Computed values

beta-Ga2O3 in C2/m, Be_Ga, charge 0, spin 1/2, on the Ga site with 4 O at a mean 1.84 Å, about Cs symmetry, nucleus: Be with 3 O at 1.60 to 1.65 Å, part of the defect, 1.98 Å from the atom with the most spin; PBEsol on HSE06 geometries; isotropic ⁹Be hyperfine coupling a 2.15 MHz; axial ⁹Be hyperfine coupling b (A∥ = a + 2b) -0.63 MHz; quadrupole coupling eQVzz/h of ⁹Be 1.13 MHz; net spin on the atom (in its Voronoi cell) -0.007 electrons
cubic BN, (Be_B–Mg_B) defect complex, charge -1, spin 1/2, about Cs symmetry, nucleus: Be with 4 N at 1.64 to 1.67 Å, part of the defect, 1.64 Å from the atom with the most spin; DD-PBE0 on HSE06 geometries; isotropic ⁹Be hyperfine coupling a 4.93 MHz; axial ⁹Be hyperfine coupling b (A∥ = a + 2b) -0.97 MHz; quadrupole coupling eQVzz/h of ⁹Be 0.62 MHz; net spin on the atom (in its Voronoi cell) 0.002 electrons